Relaxed structures from a DFT study of Sc on Ga's site in GaSb (F-43m)

They can include metastable forms and reference structures, such as a clean host or a free molecule. Learned potentials proposed many of the starting structures, and made any amorphous part.

A periodic cell (Ga127Sb128Sc), relaxed in HSE06:
256
Lattice="-12.2812 12.2812 12.2812 12.2812 -12.2812 12.2812 12.2812 12.2812 -12.2812" pbc="T T T"
Sb 10.745 10.745 -10.745
Ga 9.211 9.21 -9.211
Sb 10.747 7.677 -7.675
Ga 9.211 6.142 -6.139
Ga 15.352 6.14 -6.142
Ga 6.14 9.21 -6.139
Ga 12.281 9.211 -6.142
Ga 9.204 12.281 -6.146
Ga 6.14 15.351 -6.14
Sb 4.601 4.634 -4.576
Sb 10.746 4.606 -4.605
Sb 7.675 7.677 -4.604
Sb 13.815 7.674 -4.608
Sb 4.605 10.746 -4.605
Sb 10.736 10.745 -4.615
Sb 7.675 13.815 -4.606
Sb 4.606 16.885 -4.604
Ga 3.067 3.073 -3.064
Ga 9.211 3.072 -3.068
Ga 15.352 3.069 -3.071
Ga 21.489 3.069 -3.069
Ga 12.281 6.141 -3.07
Ga 18.423 6.124 -3.086
Ga 6.142 6.158 -3.052
Ga 3.07 9.213 -3.069
Ga 9.209 9.212 -3.07
Ga 15.35 9.21 -3.075
Ga 6.14 12.281 -3.07
Ga 12.264 12.283 -3.087
Ga 9.21 15.349 -3.069
Ga 3.072 15.35 -3.071
Ga 6.139 18.404 -3.053
Sb 16.883 7.65 -1.561
Sb 13.789 10.743 -1.561
Sb 4.604 1.536 -1.534
Sb 10.747 1.536 -1.533
Sb 16.887 1.535 -1.534
Sb 23.016 1.536 -1.525
Sb 1.532 4.608 -1.531
Sb 7.676 4.607 -1.533
Sb 13.815 4.602 -1.536
Sb 4.604 7.686 -1.524
Sb 10.743 7.675 -1.536
Sb 1.535 10.746 -1.536
Sb 7.675 10.747 -1.534
Sb 4.605 13.815 -1.535
Sb 1.538 16.888 -1.537
Sb 7.676 16.876 -1.525
Ga 3.069 0 0
Ga 9.211 0 0
Ga 15.357 0.001 0.006
Ga 21.485 -0.002 0.006
Ga -0.002 3.069 0.002
Ga 6.14 3.071 0
Ga 12.281 3.069 0.002
Ga 18.421 3.07 0
Ga 3.07 6.142 0.002
Ga 9.21 6.141 0.002
Ga 15.35 6.136 -0.001
Ga -0.001 9.212 0.001
Ga 6.141 9.217 0.007
Ga 12.277 9.21 0
Ga 3.069 12.281 0
Ga 9.211 12.281 0
Ga 6.139 15.345 0.006
Ga 0.004 15.354 -0.002
Ga 3.072 18.422 0.001
Ga 0 21.493 0.001
Sb 4.608 -1.533 1.534
Sb 10.745 -1.535 1.535
Sb 16.889 -1.537 1.538
Sb 1.535 1.534 1.535
Sb 7.673 1.533 1.534
Sb 13.817 1.535 1.536
Sb 19.954 1.535 1.538
Sb -1.536 4.604 1.536
Sb 4.605 4.605 1.535
Sb 10.736 4.596 1.535
Sb 16.886 4.605 1.536
Sb 13.79 7.649 1.533
Sb 1.534 7.675 1.535
Sb 7.675 7.677 1.536
Sb -1.535 10.747 1.536
Sb 4.603 10.749 1.538
Sb 10.746 10.746 1.536
Sb 1.535 13.817 1.535
Sb 7.677 13.813 1.538
Sb -1.509 16.914 1.531
Sb 4.605 16.885 1.536
Sb 1.545 19.966 1.534
Ga 3.076 -3.065 3.071
Ga 9.204 -3.065 3.069
Ga 15.35 -3.071 3.071
Ga -0.001 -0.001 3.07
Ga 6.14 0 3.07
Ga 12.281 0 3.07
Ga 18.421 -0.001 3.071
Ga -3.071 3.07 3.07
Ga 3.075 3.064 3.069
Ga 9.205 3.064 3.071
Ga 15.351 3.07 3.071
Ga 0.016 6.124 3.069
Ga 6.14 6.141 3.07
Ga 12.265 6.124 3.073
Ga -3.035 9.176 3.076
Ga 3.069 9.211 3.07
Ga 9.211 9.21 3.07
Ga 15.316 9.176 3.066
Ga 0.001 12.282 3.071
Ga 6.14 12.281 3.07
Ga -3.035 15.388 3.066
Ga 3.07 15.352 3.07
Ga 0.017 18.439 3.073
Sb 4.606 -4.605 4.605
Sb 10.735 -4.595 4.607
Sb 16.885 -4.605 4.606
Sb 1.535 -1.535 4.605
Sb 7.672 -1.533 4.606
Sb 13.816 -1.535 4.605
Sb 19.954 -1.537 4.603
Sb -1.536 1.534 4.605
Sb 4.607 1.533 4.606
Sb 10.745 1.534 4.605
Sb 16.889 1.535 4.603
Sb -4.605 4.604 4.606
Sb 1.544 4.595 4.606
Sb 7.674 4.605 4.605
Sb 13.816 4.604 4.606
Sb -1.509 7.649 4.609
Sb 4.604 7.676 4.604
Sb 10.745 7.675 4.606
Sb 1.535 10.746 4.606
Sb 7.676 10.748 4.603
Sb -1.534 13.818 4.607
Sb 4.604 13.813 4.603
Sb -4.605 16.889 4.607
Sb 1.536 16.887 4.606
Sb -4.518 10.659 4.695
Ga 9.208 -6.14 6.14
Ga 15.349 -6.135 6.144
Ga 6.14 -3.071 6.141
Ga 12.279 -3.068 6.14
Ga 3.069 0 6.14
Ga 9.211 0 6.14
Ga 15.357 -0.001 6.135
Ga 0 3.068 6.139
Ga 6.14 3.071 6.14
Ga 12.282 3.069 6.139
Ga -3.068 6.135 6.143
Ga 3.071 6.14 6.139
Ga 9.21 6.142 6.138
Ga 15.352 6.14 6.141
Ga 0.004 9.209 6.143
Ga 6.139 9.217 6.134
Ga 12.281 9.212 6.141
Ga 3.069 12.281 6.141
Ga 9.21 12.281 6.141
Ga 6.141 15.345 6.135
Ga 0.001 15.352 6.142
Ga -6.136 9.176 6.178
Ga -3.034 12.278 6.178
Ga -6.146 15.389 6.179
Sb 10.741 -7.673 7.679
Sb 7.675 -4.606 7.675
Sb 13.813 -4.602 7.678
Sb 4.605 -1.535 7.675
Sb 10.746 -1.535 7.675
Sb 1.534 1.535 7.674
Sb 7.675 1.536 7.674
Sb 13.826 1.536 7.666
Sb -1.534 4.601 7.678
Sb 4.605 4.606 7.674
Sb 10.748 4.608 7.672
Sb -4.602 7.649 7.703
Sb 1.538 7.674 7.677
Sb 7.676 7.686 7.665
Sb 13.817 7.676 7.675
Sb -7.676 10.747 7.679
Sb -1.509 10.743 7.703
Sb 4.605 10.747 7.675
Sb 10.744 10.746 7.677
Sb -4.605 13.818 7.679
Sb 1.536 13.816 7.677
Sb 7.675 13.815 7.675
Sb 4.605 16.877 7.666
Ga 12.279 -6.139 9.213
Ga 9.209 -3.069 9.21
Ga 6.14 0.001 9.209
Ga 12.297 -0.002 9.194
Ga 3.07 3.07 9.21
Ga 9.212 3.073 9.205
Ga 0.001 6.139 9.212
Ga 12.282 6.141 9.21
Ga 6.138 6.158 9.193
Ga -9.211 9.211 9.212
Ga -3.069 9.209 9.217
Ga 3.071 9.211 9.211
Ga 9.209 9.212 9.21
Ga -6.14 12.282 9.214
Ga 0.017 12.283 9.229
Ga 6.14 12.281 9.211
Ga 12.264 12.279 9.228
Sb 7.674 -7.677 10.746
Sb 10.743 -4.604 10.747
Sb 7.675 -1.534 10.745
Sb -1.536 1.535 10.746
Sb 4.605 1.536 10.744
Sb 10.772 1.54 10.719
Sb 1.535 4.604 10.747
Sb 7.679 4.632 10.719
Sb -7.676 7.674 10.747
Sb -1.534 7.673 10.75
Sb 4.605 7.677 10.745
Sb 10.748 7.679 10.744
Sb -10.747 10.746 10.747
Sb -4.605 10.746 10.748
Sb 7.674 10.745 10.746
Sb 1.545 10.745 10.756
Ga 6.135 -3.104 12.247
Ga 3.035 -0.005 12.245
Ga 9.246 0.006 12.245
Ga 6.145 3.107 12.246
Ga 9.21 -6.141 12.282
Ga -0.001 3.07 12.282
Ga -3.071 6.139 12.283
Ga 3.07 6.141 12.281
Ga 9.212 6.146 12.279
Ga -6.141 9.21 12.281
Ga 0 9.211 12.283
Ga 6.14 9.21 12.28
Sb 4.518 -1.62 13.731
Sb 7.763 1.624 13.73
Sb 7.675 -4.606 13.817
Sb 1.534 1.535 13.817
Sb -1.537 4.606 13.817
Sb 4.605 4.608 13.818
Sb -4.607 7.675 13.816
Sb 1.534 7.676 13.816
Sb 7.676 7.677 13.816
Ga -0.018 6.158 15.35
Ga 6.141 -6.142 15.353
Ga -0.001 0.001 15.353
Sc 6.141 0.002 15.354
Ga -3.071 3.07 15.352
Ga 3.033 3.107 15.358
Ga -6.141 6.14 15.351
Ga 6.141 6.143 15.352
Sb 4.606 -4.606 16.888
Sb 1.534 -1.535 16.888
Sb -1.537 1.536 16.888
Sb -4.606 4.605 16.886
Sb 1.507 4.633 16.892
Sb 4.518 1.625 16.976
Ga -0.006 3.073 18.425
Ga 3.035 0.006 18.458
Sb 1.508 1.539 19.985

A periodic cell (Ga127Sb128Sc), relaxed in DD-r2SCAN (6.5% exact exchange):
256
Lattice="-12.2437 12.2437 12.2437 12.2437 -12.2437 12.2437 12.2437 12.2437 -12.2437" pbc="T T T"
Sb 10.712 10.714 -10.712
Ga 9.183 9.183 -9.182
Sb 10.713 7.654 -7.652
Ga 9.182 6.123 -6.122
Ga 15.305 6.121 -6.123
Ga 6.121 9.183 -6.121
Ga 12.242 9.184 -6.123
Ga 9.176 12.245 -6.128
Ga 6.121 15.305 -6.121
Sb 4.587 4.62 -4.563
Sb 10.712 4.591 -4.592
Sb 7.652 7.654 -4.59
Sb 13.771 7.65 -4.595
Sb 4.592 10.714 -4.591
Sb 10.702 10.713 -4.601
Sb 7.651 13.774 -4.591
Sb 4.591 16.834 -4.59
Ga 3.058 3.064 -3.055
Ga 9.182 3.061 -3.06
Ga 15.305 3.059 -3.061
Ga 21.424 3.06 -3.059
Ga 12.242 6.121 -3.062
Ga 18.367 6.105 -3.078
Ga 3.061 9.185 -3.059
Ga 9.18 9.184 -3.061
Ga 15.302 9.181 -3.066
Ga 6.121 12.244 -3.06
Ga 12.225 12.246 -3.078
Ga 3.062 15.304 -3.061
Ga 9.181 15.303 -3.059
Ga 6.123 6.14 -3.043
Ga 6.119 18.348 -3.043
Sb 16.83 7.625 -1.558
Sb 13.746 10.709 -1.558
Sb 4.59 1.531 -1.529
Sb 10.713 1.531 -1.529
Sb 16.835 1.531 -1.529
Sb 22.946 1.532 -1.519
Sb 1.528 4.594 -1.526
Sb 7.651 4.592 -1.529
Sb 13.771 4.588 -1.532
Sb 4.59 7.663 -1.519
Sb 10.709 7.65 -1.532
Sb 1.531 10.714 -1.531
Sb 7.652 10.714 -1.53
Sb 4.591 13.774 -1.529
Sb 1.534 16.838 -1.532
Sb 7.653 16.825 -1.519
Ga 3.06 0 0
Ga 9.183 0 0
Ga 15.311 0.001 0.007
Ga 21.42 -0.001 0.007
Ga -0.001 3.06 0.002
Ga 6.121 3.062 0
Ga 12.242 3.059 0.001
Ga 18.365 3.062 0
Ga 3.061 6.123 0.002
Ga 9.18 6.121 0.001
Ga 15.302 6.116 -0.002
Ga 0 9.183 0.001
Ga 6.122 9.19 0.007
Ga 12.237 9.181 -0.002
Ga 3.06 12.244 0
Ga 9.183 12.244 0
Ga 0.005 15.307 -0.002
Ga 6.12 15.299 0.007
Ga 3.062 18.367 0.001
Ga 0.001 21.429 0.001
Sb 4.594 -1.527 1.53
Sb 10.712 -1.529 1.531
Sb 16.837 -1.531 1.534
Sb 1.53 1.53 1.531
Sb 7.649 1.528 1.53
Sb 13.774 1.531 1.532
Sb 19.893 1.532 1.534
Sb -1.53 4.591 1.531
Sb 4.592 4.591 1.531
Sb 10.702 4.581 1.53
Sb 16.834 4.591 1.53
Sb 13.746 7.625 1.527
Sb 1.531 7.652 1.531
Sb 7.652 7.653 1.532
Sb -1.529 10.714 1.531
Sb 4.59 10.716 1.534
Sb 10.712 10.713 1.531
Sb 1.531 13.775 1.53
Sb 7.653 13.772 1.534
Sb 4.591 16.835 1.532
Sb -1.503 16.863 1.527
Sb 1.541 19.907 1.53
Ga 3.067 -3.054 3.062
Ga 9.176 -3.054 3.06
Ga 15.304 -3.061 3.062
Ga 0 0 3.061
Ga 6.121 0 3.062
Ga 12.243 0 3.061
Ga 18.365 0 3.061
Ga -3.061 3.062 3.062
Ga 3.067 3.055 3.06
Ga 9.176 3.055 3.062
Ga 15.304 3.062 3.061
Ga 0.017 6.105 3.06
Ga 6.121 6.122 3.062
Ga 12.225 6.104 3.063
Ga -3.025 9.146 3.067
Ga 15.267 9.146 3.055
Ga 3.06 9.183 3.062
Ga 9.182 9.183 3.061
Ga 0.001 12.244 3.061
Ga 6.121 12.244 3.061
Ga -3.025 15.342 3.055
Ga 3.06 15.305 3.061
Ga 0.017 18.384 3.063
Sb 4.592 -4.591 4.592
Sb 10.702 -4.58 4.593
Sb 16.834 -4.59 4.592
Sb 1.53 -1.529 4.592
Sb 7.649 -1.527 4.593
Sb 13.774 -1.53 4.591
Sb 19.893 -1.531 4.589
Sb -1.531 1.531 4.591
Sb 4.594 1.528 4.593
Sb 10.712 1.53 4.592
Sb 16.837 1.532 4.589
Sb -4.591 4.591 4.592
Sb 1.541 4.581 4.593
Sb 7.651 4.591 4.592
Sb 13.773 4.591 4.592
Sb -1.503 7.625 4.596
Sb 4.591 7.653 4.591
Sb 10.712 7.652 4.592
Sb 1.531 10.713 4.592
Sb 7.653 10.716 4.589
Sb -1.529 13.774 4.592
Sb 4.59 13.772 4.589
Sb -4.592 16.837 4.592
Sb 1.531 16.836 4.592
Sb -4.503 10.625 4.68
Ga 9.18 -6.121 6.121
Ga 15.302 -6.116 6.125
Ga 6.121 -3.061 6.123
Ga 12.242 -3.059 6.122
Ga 3.06 0 6.123
Ga 9.183 0 6.123
Ga 15.311 -0.001 6.116
Ga 0.001 3.059 6.122
Ga 6.121 3.062 6.123
Ga 12.244 3.06 6.121
Ga -3.059 6.117 6.125
Ga 3.062 6.121 6.122
Ga 9.181 6.123 6.121
Ga 15.304 6.122 6.122
Ga 0.005 9.181 6.125
Ga 6.12 9.19 6.116
Ga 12.243 9.183 6.122
Ga 3.06 12.244 6.123
Ga 9.183 12.244 6.123
Ga 0 15.305 6.122
Ga 6.122 15.299 6.116
Ga -6.116 9.146 6.159
Ga -3.025 12.238 6.159
Ga -6.128 15.342 6.159
Sb 13.784 1.532 7.642
Sb 10.715 4.594 7.649
Sb 7.653 7.663 7.642
Sb 4.59 16.825 7.642
Sb 10.709 -7.65 7.655
Sb 7.652 -4.592 7.652
Sb 13.771 -4.587 7.655
Sb 4.59 -1.531 7.652
Sb 10.714 -1.53 7.652
Sb 1.529 1.531 7.652
Sb 7.652 1.531 7.652
Sb -1.529 4.588 7.655
Sb 4.591 4.592 7.652
Sb -4.588 7.625 7.681
Sb 1.534 7.65 7.655
Sb 13.774 7.653 7.652
Sb -7.653 10.714 7.654
Sb -1.503 10.709 7.681
Sb 4.591 10.714 7.652
Sb 10.712 10.714 7.654
Sb -4.592 13.774 7.654
Sb 1.531 13.774 7.654
Sb 7.652 13.774 7.652
Ga 12.242 -6.12 9.184
Ga 9.182 -3.06 9.183
Ga 6.121 0 9.182
Ga 12.261 -0.002 9.166
Ga 3.061 3.061 9.183
Ga 9.185 3.064 9.178
Ga 0.001 6.121 9.185
Ga 6.119 6.14 9.166
Ga 12.244 6.123 9.182
Ga -9.183 9.183 9.184
Ga -3.059 9.181 9.189
Ga 3.062 9.184 9.184
Ga 9.181 9.185 9.182
Ga -6.122 12.244 9.185
Ga 0.017 12.246 9.201
Ga 6.121 12.244 9.183
Ga 12.226 12.242 9.201
Sb 7.652 -7.653 10.713
Sb 10.712 -4.59 10.715
Sb 7.652 -1.53 10.712
Sb -1.532 1.531 10.713
Sb 4.591 1.531 10.712
Sb 10.741 1.535 10.686
Sb 1.531 4.591 10.715
Sb 7.656 4.62 10.686
Sb -7.653 7.652 10.715
Sb -1.529 7.65 10.718
Sb 4.591 7.654 10.713
Sb 10.715 7.657 10.711
Sb -10.714 10.714 10.715
Sb -4.591 10.713 10.715
Sb 1.541 10.713 10.724
Sb 7.651 10.714 10.714
Ga 9.182 -6.122 12.245
Ga 6.115 -3.097 12.208
Ga 3.024 -0.006 12.207
Ga 9.219 0.006 12.207
Ga -0.001 3.061 12.245
Ga 6.127 3.098 12.208
Ga -3.062 6.121 12.246
Ga 3.061 6.123 12.244
Ga 9.185 6.128 12.242
Ga -6.122 9.183 12.244
Ga 0 9.184 12.246
Ga 6.121 9.183 12.244
Sb 4.502 -1.619 13.686
Sb 7.74 1.619 13.686
Sb 7.652 -4.593 13.775
Sb 1.528 1.531 13.775
Sb -1.532 4.592 13.775
Sb 4.591 4.593 13.775
Sb -4.593 7.653 13.775
Sb 1.529 7.654 13.775
Sb 7.652 7.653 13.774
Ga 6.121 -6.123 15.305
Ga -0.002 0 15.305
Sc 6.121 0 15.305
Ga -3.061 3.062 15.305
Ga 3.024 3.098 15.311
Ga -6.122 6.122 15.305
Ga -0.018 6.14 15.303
Ga 6.121 6.124 15.305
Sb 4.591 -4.593 16.835
Sb 1.528 -1.53 16.835
Sb -1.532 1.531 16.836
Sb -4.592 4.591 16.835
Sb 1.502 4.62 16.84
Sb 4.503 1.619 16.924
Ga 3.024 0.006 18.403
Ga -0.006 3.064 18.368
Sb 1.502 1.535 19.924

A periodic cell (Ga127Sb128Sc), relaxed in r2SCAN:
256
Lattice="-12.2643 12.2643 12.2643 12.2643 -12.2643 12.2643 12.2643 12.2643 -12.2643" pbc="T T T"
Sb 10.73 10.732 -10.73
Ga 9.198 9.198 -9.198
Sb 10.732 7.667 -7.665
Ga 9.197 6.133 -6.132
Ga 15.331 6.131 -6.134
Ga 6.131 9.198 -6.131
Ga 12.263 9.199 -6.134
Ga 9.191 12.266 -6.138
Ga 6.132 15.331 -6.131
Sb 4.594 4.628 -4.571
Sb 10.73 4.599 -4.599
Sb 7.664 7.667 -4.598
Sb 13.795 7.663 -4.603
Sb 4.599 10.732 -4.599
Sb 10.72 10.731 -4.609
Sb 7.664 13.797 -4.599
Sb 4.599 16.863 -4.598
Ga 3.063 3.069 -3.06
Ga 9.197 3.066 -3.065
Ga 15.331 3.064 -3.067
Ga 21.46 3.066 -3.065
Ga 12.263 6.131 -3.067
Ga 18.398 6.115 -3.083
Ga 3.066 9.2 -3.065
Ga 9.196 9.199 -3.067
Ga 15.328 9.196 -3.071
Ga 6.132 12.265 -3.066
Ga 12.246 12.267 -3.083
Ga 3.067 15.33 -3.067
Ga 9.197 15.329 -3.065
Ga 6.134 6.15 -3.048
Ga 6.13 18.379 -3.048
Sb 16.859 7.638 -1.561
Sb 13.769 10.727 -1.561
Sb 4.598 1.534 -1.532
Sb 10.732 1.533 -1.531
Sb 16.864 1.533 -1.532
Sb 22.985 1.534 -1.522
Sb 1.53 4.602 -1.528
Sb 7.664 4.6 -1.531
Sb 13.795 4.595 -1.535
Sb 4.598 7.676 -1.522
Sb 10.727 7.663 -1.535
Sb 1.534 10.732 -1.533
Sb 7.664 10.732 -1.532
Sb 4.599 13.797 -1.532
Sb 1.537 16.866 -1.535
Sb 7.666 16.853 -1.522
Ga 3.065 0 0
Ga 9.198 0 0
Ga 15.336 0.001 0.007
Ga 21.456 -0.001 0.007
Ga -0.002 3.066 0.002
Ga 6.132 3.067 0
Ga 12.263 3.065 0.001
Ga 18.396 3.067 0
Ga 3.066 6.133 0.002
Ga 9.196 6.132 0.001
Ga 15.328 6.127 -0.002
Ga 0 9.199 0.001
Ga 6.133 9.205 0.007
Ga 12.258 9.196 -0.002
Ga 3.065 12.265 0
Ga 9.198 12.265 0
Ga 0.005 15.333 -0.002
Ga 6.131 15.324 0.007
Ga 3.068 18.398 0.001
Ga 0 21.465 0.001
Sb 4.601 -1.53 1.532
Sb 10.73 -1.532 1.534
Sb 16.866 -1.534 1.536
Sb 1.533 1.533 1.534
Sb 7.662 1.531 1.532
Sb 13.797 1.533 1.534
Sb 19.926 1.535 1.536
Sb -1.533 4.598 1.534
Sb 4.599 4.599 1.534
Sb 10.72 4.589 1.533
Sb 16.862 4.599 1.533
Sb 13.769 7.637 1.529
Sb 1.534 7.665 1.534
Sb 7.664 7.666 1.534
Sb -1.532 10.732 1.534
Sb 4.597 10.734 1.536
Sb 10.73 10.731 1.533
Sb 1.533 13.798 1.533
Sb 7.666 13.795 1.536
Sb -1.506 16.892 1.529
Sb 4.599 16.863 1.534
Sb 1.543 19.94 1.533
Ga 3.072 -3.059 3.068
Ga 9.191 -3.059 3.066
Ga 15.329 -3.066 3.067
Ga 0 0 3.067
Ga 6.132 0 3.067
Ga 12.264 0 3.067
Ga 18.396 0 3.067
Ga -3.066 3.067 3.067
Ga 3.072 3.06 3.066
Ga 9.191 3.06 3.068
Ga 15.329 3.067 3.066
Ga 0.017 6.115 3.065
Ga 6.132 6.133 3.067
Ga 12.246 6.115 3.069
Ga -3.03 9.162 3.073
Ga 3.065 9.198 3.067
Ga 9.198 9.198 3.066
Ga 15.293 9.162 3.06
Ga 0.001 12.265 3.067
Ga 6.132 12.265 3.067
Ga 3.065 15.331 3.066
Ga -3.03 15.367 3.06
Ga 0.017 18.414 3.069
Sb 4.599 -4.598 4.599
Sb 10.72 -4.588 4.601
Sb 16.863 -4.598 4.6
Sb 1.533 -1.532 4.599
Sb 7.662 -1.53 4.601
Sb 13.797 -1.533 4.599
Sb 19.926 -1.534 4.597
Sb -1.534 1.533 4.599
Sb 4.601 1.531 4.601
Sb 10.73 1.533 4.599
Sb 16.866 1.535 4.597
Sb -4.599 4.599 4.6
Sb 1.543 4.589 4.601
Sb 7.664 4.599 4.599
Sb 13.796 4.598 4.599
Sb -1.506 7.638 4.604
Sb 4.599 7.666 4.599
Sb 10.73 7.665 4.599
Sb 1.533 10.731 4.6
Sb 7.666 10.734 4.597
Sb -1.532 13.798 4.6
Sb 4.597 13.795 4.597
Sb -4.6 16.865 4.6
Sb 1.534 16.864 4.599
Sb -4.512 10.644 4.687
Ga 9.196 -6.131 6.132
Ga 15.328 -6.126 6.135
Ga 6.132 -3.066 6.133
Ga 12.263 -3.064 6.132
Ga 3.065 0 6.133
Ga 9.198 0 6.133
Ga 15.336 -0.001 6.126
Ga 0 3.065 6.132
Ga 6.132 3.067 6.133
Ga 12.265 3.066 6.131
Ga -3.064 6.127 6.135
Ga 3.067 6.132 6.132
Ga 9.197 6.133 6.131
Ga 15.33 6.132 6.132
Ga 0.005 9.196 6.135
Ga 6.131 9.205 6.126
Ga 12.263 9.199 6.132
Ga 3.065 12.265 6.133
Ga 9.198 12.265 6.133
Ga 0 15.33 6.132
Ga 6.133 15.324 6.126
Ga -6.126 9.162 6.169
Ga -3.03 12.258 6.169
Ga -6.139 15.367 6.169
Sb 10.727 -7.662 7.668
Sb 7.665 -4.6 7.665
Sb 13.795 -4.595 7.668
Sb 4.598 -1.533 7.665
Sb 10.731 -1.532 7.665
Sb 1.532 1.533 7.665
Sb 7.665 1.534 7.665
Sb 13.808 1.534 7.655
Sb -1.531 4.595 7.668
Sb 4.599 4.6 7.665
Sb 10.733 4.602 7.662
Sb -4.595 7.637 7.694
Sb 1.537 7.663 7.668
Sb 7.666 7.676 7.655
Sb 13.798 7.666 7.665
Sb -7.666 10.732 7.667
Sb -1.506 10.728 7.694
Sb 4.599 10.732 7.665
Sb 10.73 10.732 7.666
Sb -4.6 13.798 7.667
Sb 1.534 13.797 7.666
Sb 7.664 13.797 7.665
Sb 4.598 16.853 7.655
Ga 12.263 -6.131 9.2
Ga 9.197 -3.065 9.198
Ga 6.132 0 9.197
Ga 12.282 -0.002 9.181
Ga 3.066 3.066 9.198
Ga 9.2 3.069 9.193
Ga 0.001 6.131 9.2
Ga 12.265 6.134 9.198
Ga 6.13 6.15 9.181
Ga -9.198 9.199 9.199
Ga -3.064 9.196 9.204
Ga 3.067 9.199 9.2
Ga 9.197 9.2 9.198
Ga -6.133 12.265 9.2
Ga 0.017 12.267 9.216
Ga 6.132 12.265 9.199
Ga 12.246 12.263 9.216
Sb 7.664 -7.666 10.731
Sb 10.73 -4.598 10.733
Sb 7.665 -1.533 10.731
Sb -1.535 1.533 10.731
Sb 4.599 1.533 10.73
Sb 10.759 1.538 10.704
Sb 1.533 4.599 10.733
Sb 7.669 4.627 10.704
Sb -7.665 7.665 10.733
Sb -1.531 7.663 10.736
Sb 4.599 7.667 10.731
Sb 10.733 7.67 10.729
Sb -10.733 10.732 10.733
Sb -4.599 10.731 10.733
Sb 1.543 10.731 10.742
Sb 7.664 10.732 10.732
Ga 6.125 -3.102 12.229
Ga 3.029 -0.006 12.228
Ga 9.234 0.007 12.228
Ga 6.138 3.103 12.229
Ga 9.197 -6.132 12.265
Ga -0.001 3.066 12.265
Ga -3.067 6.132 12.267
Ga 3.066 6.133 12.265
Ga 9.2 6.138 12.262
Ga -6.133 9.198 12.265
Ga 0 9.199 12.267
Ga 6.132 9.198 12.264
Sb 4.511 -1.62 13.711
Sb 7.752 1.62 13.711
Sb 7.665 -4.6 13.798
Sb 1.531 1.533 13.798
Sb -1.535 4.6 13.798
Sb 4.599 4.601 13.798
Sb -4.6 7.666 13.798
Sb 1.532 7.667 13.798
Sb 7.665 7.666 13.797
Ga 6.132 -6.134 15.331
Ga -0.002 0 15.331
Sc 6.132 0 15.331
Ga -3.066 3.067 15.331
Ga 3.029 3.103 15.337
Ga -6.133 6.133 15.331
Ga 6.132 6.134 15.331
Ga -0.018 6.15 15.329
Sb 4.599 -4.6 16.864
Sb 1.531 -1.533 16.864
Sb -1.534 1.534 16.864
Sb -4.6 4.599 16.863
Sb 1.504 4.627 16.868
Sb 4.512 1.621 16.951
Ga 3.029 0.007 18.433
Ga -0.006 3.069 18.399
Sb 1.505 1.537 19.958
